Computed values

At the r²SCAN level, GdRhSi3 (I4mm, No. 107) shows a number of 3p electrons per silicon atom in filled states of 2.7 and a barycentre of the filled part of the Si 3p band referenced to the Fermi energy of -4.23 eV. According to r²SCAN, Pd5TlP (P4/mmm, No. 123) has a reflectance at 450 nm of 57 %, a reflectance at 550 nm of 63 %, a reflectance at 633 nm of 61 % and a reflectance at 650 nm of 61 %. According to r2SCAN+rVV10, K2HgSnSb2 (P3m1, No. 156) has a mean atomic volume of 35.4 Å^3/atom. According to HSE06, C20H10O18Sm2 (P-1) (remark: 4f levels left out) has a calculated E_gap of 3.79 eV. According to r²SCAN, Li3Np2TiS6 (C2/m, No. 12) has a mean atomic volume of 20.0 Å^3/atom. According to r2SCAN+rVV10, Sr2BiInS5 (Cmc21) has a number of 3p electrons per sulfur atom in filled states of 5.0 and an occupied S 3p band center relative to the valence band maximum of -2.09 eV. According to r2SCAN+rVV10, Ba2IrPdN (P4/mmm) has a free-carrier plasma energy without interband screening of 4.00 eV, a smallest principal Drude plasma energy ħω_p of 1.26 eV, a lowest plasmon energy of 10.99 eV, a solar absorptivity of the opaque material of 50 %, a visible light transmittance of a 10 nm film of 34 % and a width of the photon-energy range with hyperbolic dispersion of 0.19 eV. At the r²SCAN level, YCu6Ge2 (P4/mmm, No. 123) shows a bulk modulus B of 123 GPa. According to r²SCAN, CaAg3Sn3 (R-3, No. 148) has a width of the photon-energy range with hyperbolic dispersion of 0.00 eV and a mean imaginary dielectric constant ε₂ due to interband transitions at wavelengths of 800 to 2500 nm of 52. At the r2SCAN+U level, La2FeGaO6 (P21/c) shows a shear elastic modulus of 86.3 GPa, an elastic modulus (E) of 223 GPa, a Poisson coefficient of 0.29, a volumetric mass density of 6.88 g/cm3, a bulk modulus (K) of 176 GPa and an AU of 0.10. At the r2SCAN+rVV10 shifted to the HSE06 gap level, C9H10ClNO2 (P-1) shows an index of refraction at 589 nm along a principal axis tilted 26° from a of 1.58, a refractive index n at 5° from [010] (λ = 589 nm) of 2.00 and a refractive index at 589 nm at 18° to the c axis of 2.15. According to r2SCAN+U, PbGaNpCl6 (P-31c, No. 163) has a distance to the convex hull of 106 meV per atom and a volumetric mass density of 4.11 g/cm3.